Computed values

SrCaZnSbAs (Cmc21) was studied in r2SCAN+rVV10, where its formation energy per atom equals -1.1 eV atom⁻¹.